{"compound": "tetragonal PtAsO4", "space_group": "I41md, no. 109", "method": "r2SCAN meta-GGA", "mean Bader charge (Pt) [e]": 1.59, "mean Bader charge (As) [e]": 2.43, "mean Bader charge (O) [e]": -1.00}
{"compound": "triclinic IrTe7Cl7", "space_group": "P-1, no. 2", "method": "r2SCAN+rVV10", "mean Bader charge (Ir) [e]": -0.39, "mean Bader charge (Te) [e]": 0.60, "mean Bader charge (Cl) [e]": -0.54}
{"compound": "tetragonal Sc2Mg2Ti", "space_group": "I4/mmm, no. 139", "method": "r2SCAN meta-GGA", "mean Bader charge (Sc) [e]": 0.96, "mean Bader charge (Mg) [e]": -0.29, "mean Bader charge (Ti) [e]": -1.35}
{"compound": "Tm", "space_group": "Fm-3m", "method": "r2SCAN meta-GGA", "mean Bader charge (Tm) [e]": 0.05}
{"compound": "monoclinic Ba2Pd6GaSn", "space_group": "C2/m, no. 12", "method": "r2SCAN meta-GGA", "mean Bader charge (Ba) [e]": 1.33, "mean Bader charge (Pd) [e]": -0.56, "mean Bader charge (Ga) [e]": 0.35, "mean Bader charge (Sn) [e]": 0.32}
{"compound": "monoclinic NaYAs2O7", "space_group": "C2, no. 5", "method": "r2SCAN meta-GGA", "mean Bader charge (Na) [e]": 0.90, "mean Bader charge (Y) [e]": 2.34, "mean Bader charge (As) [e]": 2.87, "mean Bader charge (O) [e]": -1.28}
{"compound": "orthorhombic Sc2Ni2Al", "space_group": "Immm, no. 71", "method": "r2SCAN meta-GGA", "mean Bader charge (Sc) [e]": 1.50, "mean Bader charge (Ni) [e]": -1.85, "mean Bader charge (Al) [e]": 0.70}
{"compound": "TiNi6In", "space_group": "P4/mmm", "method": "r2SCAN meta-GGA", "mean Bader charge (Ti) [e]": 1.46, "mean Bader charge (Ni) [e]": -0.33, "mean Bader charge (In) [e]": 0.54}
{"compound": "orthorhombic SrPd3O6", "space_group": "Cmmm, no. 65", "method": "r2SCAN meta-GGA", "mean Bader charge (Sr) [e]": 1.61, "mean Bader charge (Pd) [e]": 1.32, "mean Bader charge (O) [e]": -0.93}
{"compound": "monoclinic Y2O2(O2)", "space_group": "C2/m, no. 12", "method": "r2SCAN meta-GGA", "mean Bader charge (Y) [e]": 2.24, "mean Bader charge (O) [e]": -1.12}
{"compound": "tetragonal AgHgInF6", "space_group": "P42nm, no. 102", "method": "r2SCAN meta-GGA", "mean Bader charge (Ag) [e]": 0.82, "mean Bader charge (Hg) [e]": 1.37, "mean Bader charge (In) [e]": 2.20, "mean Bader charge (F) [e]": -0.73}
{"compound": "trigonal ScPd2In2", "space_group": "P-3m1, no. 164", "method": "r2SCAN meta-GGA", "mean Bader charge (Sc) [e]": 1.62, "mean Bader charge (Pd) [e]": -1.09, "mean Bader charge (In) [e]": 0.27}
{"compound": "monoclinic Ca3CuZn3", "space_group": "C2/m, no. 12", "method": "r2SCAN meta-GGA", "mean Bader charge (Ca) [e]": 1.32, "mean Bader charge (Cu) [e]": -0.84, "mean Bader charge (Zn) [e]": -1.04}
{"compound": "orthorhombic Y4Zn5Ge6", "space_group": "Cmc21, no. 36", "method": "r2SCAN meta-GGA", "mean Bader charge (Y) [e]": 1.67, "mean Bader charge (Zn) [e]": 0.11, "mean Bader charge (Ge) [e]": -1.20}
{"compound": "hexagonal EuAg2Al3", "space_group": "P6/mmm, no. 191", "method": "r2SCAN meta-GGA", "mean Bader charge (Eu) [e]": 1.32, "mean Bader charge (Ag) [e]": -1.36, "mean Bader charge (Al) [e]": 0.47}
{"compound": "U3Hf2ZrN6", "space_group": "C2/m", "method": "r2SCAN meta-GGA", "mean Bader charge (U) [e]": 1.53, "mean Bader charge (Hf) [e]": 2.18, "mean Bader charge (Zr) [e]": 2.07, "mean Bader charge (N) [e]": -1.84}